Computed values

| crystal | symmetry | system | functional | remark | result |
|---|---|---|---|---|---|
| PdAu | P-6m2, no. 187 | - | r²SCAN | - | volume 16.5 Å³/atom |
| SnSb₂Te₄ | - | 2D form | r²SCAN | - | electron affinity 4.16 eV |
| SnSiCS | - | 2D form, bilayer, 0° twist, Sn atop S | HSE03 | doubtful: the run may have ended in a false, metastable or unconverged electronic or spin state | electron affinity 3.38 eV |
| HfSTe | - | 2D form, double layer, interlayer rotation 180°, S at the Te top site | LDA | doubtful | work function 4.92 eV |
| Pb₂HfTiN₄ | Pmc2₁, no. 26 | superlattice, 2/2 stacking | optB88-vdW | - | calculated band gap 2.02 eV |
| NbN | I41md | - | PBE | - | electron effective mass 0.50 m_e |
| tantalum disulfide | - | 2D form, double layer, interlayer rotation 180°, S at the Ta top site | PBE+D3(BJ) | - | density of states within about 0.2 eV of the Fermi level 0.744 states/eV per atom; binding energy of the two layers 0.507 J/m² |
| YAl₂Si₂ | P-3m1, no. 164 | - | SCAN | - | density of states within about 0.4 eV of the Fermi level 0.281 states/eV per atom |
| α-molybdenum disilicide | I4/mmm, no. 139 | - | PBE | - | density of states within about 0.4 eV of the Fermi level 0.125 states/eV per atom |
| NaLiTaNbO₆ | R3, no. 146 | superlattice, 1/1 stacking | PBE | - | hole mass (harmonic mean over directions) 2.478 m_e |
| tungsten diselenide | - | 2D form | LDA | - | calculated band gap 1.61 eV |
| SnGeSi₄ | I-4m2, no. 119 | superlattice, 1/1 stacking | GFN1-xTB (tight binding) | - | volume 23.8 Å³/atom |
| MgZnSi₂O₆ | P2/m, no. 10 | superlattice, 2/2 stacking | SevenNet-l3i5 (machine-learned potential) | - | volume 9.8 Å³/atom |
| VSSe | - | 2D form, bilayer, parallel stacking, Se over Se | LDA | - | density of states within about 0.2 eV of the Fermi level 0.726 states/eV per atom; spin polarisation near the Fermi level 0.91 %; largest spin moment on one atom 0.441 μB |
| RbNaLi₂Se₄ | P-3m1, no. 164 | superlattice, 2/2 stacking | PBE+D3(BJ) | - | electron effective mass 0.53 m_e |
| L10 CuNi | P4/mmm, no. 123 | superlattice, 1/1 stacking | MEAM (force field) | - | volume 11.4 Å³/atom |